First-principles data

* In3Ir5S12 (Imma): DFT-HSE06 calculated Eg (direct) 1.51 eV
* triclinic Se8S (P1, no. 1): DFT-HSE06 calculated Eg (direct) 2.26 eV
* rhombohedral Al2Ti2GeO9 (R-3c, no. 167): DFT-r2SCAN heat of formation -2.91 eV/atom
* rhombohedral Tl3BiO3 (R3, no. 146): DFT-r2SCAN ρ 8.62 g/cm³, E_hull (compound itself excluded from the hull) 92 meV atom⁻¹, cohesive energy of the solid 3.22 eV/atom
* (100)-oriented monoclinic Co3Ni7 surface (C2/m, no. 12): DFT-r2SCAN surface formation energy 2.53 J m⁻²
* tetragonal Zr2Nb2Zn (I4/mmm, no. 139): DFT-PBEsol calculated VBM–CBM gap 0.00 eV
* tetragonal YAg2Zn2GaTe2O12 (I41/acd, no. 142): DFT-HSE06 calculated VBM–CBM gap 2.18 eV
* Sb2TeS2 (Pnma): r2SCAN+rVV10 net magnetization 0.00 μB/atom
* trigonal LaZnGa2AlP4O (P3m1, no. 156): DFT-PBEsol ρ 4.35 g/cm³, E_hull (compound itself excluded from the hull) 58 meV atom⁻¹
* Y8Pt8O27 (Cm), (11-1) surface: DFT-r2SCAN (remark: may be polar) surface formation energy 1.69 J m⁻²
* tetragonal Na5Pr4Ge4O16F (I-4, no. 82): r2SCAN, at 300 K with vibrations vibrationally corrected r²SCAN volume at 300 K 14.23 Å^3/atom
* orthorhombic LaSiSb (Cmcm, no. 63): DFT-r2SCAN bulk modulus B 69 GPa
* monoclinic Mg3InSb5Se6S6 (Cm, no. 8): r2SCANh average volume per atom 27.5 Å^3/atom
* LaRu2Be6 (Cmmm): DFT-PBEsol average volume per atom 12.5 Å^3/atom
* (0001)-oriented hexagonal ScTiB4 surface (P6/mmm, no. 191): DFT-r2SCAN WF 3.25 eV
* rhombohedral ZnBe4Te4S (R3m, no. 160): DFT-HSE06 average volume per atom 21.9 Å^3/atom